Simulation summary

Al-site Cu at the commensurate NiAl(110)/3C-SiC(111) heterointerface, Si-terminated on the SiC side (area per solute 1.16 nm², supercell with 10:14 surface cells, rotation angle 10.9°, in-plane strains in SiC of 1.4% and -0.6%) was studied in r2SCAN meta-GGA (remark: not checked against measurements; an idealized interface, with no sites tried inside the SiC), where its surface segregation energy of a substitutional solute from bulk NiAl onto the NiAl fracture surface (< 0 when bound) equals 0.10 eV.